Computed values

| crystal | space group | method | remark | highest optical phonon frequency at Γ [cm⁻¹] |
|---|---|---|---|---|
| Co3RuNi4 | P4/mmm, No. 123 | MACE-MPA-0 (machine-learned potential) | without LO-TO splitting | 242 |